Calculated properties

Cu3PSe4 (space group No. 121) by DFT-PBEsol => bulk modulus 76 GPa
Ru3Pt2Ni (space group No. 156) by SevenNet-l3i5 (machine-learned potential) => bulk modulus 268 GPa